Simulation summary

| compound | case | functional | minimum Pd–Pd distance within the cluster [Å] | shortest distance to a surface Ir atom [Å] | Q_Bader of the cluster [e] | ms of the cluster (Hirshfeld, net) [μB] | energy to detach the cluster from the support with its shape held frozen (positive if bound) [eV] |
|---|---|---|---|---|---|---|---|
| Pd4 cluster on Ir(111) | lowest flat-lying form | r2SCAN+rVV10 | 2.77 | 2.62 | -0.01 | 0.0 | 11.22 |